formula, symmetry, method, clamped-ion permittivity ε∞ computed with the r2SCAN functional
elpasolite Rb2NaAlF6, Fm-3m, r²SCAN, 2.04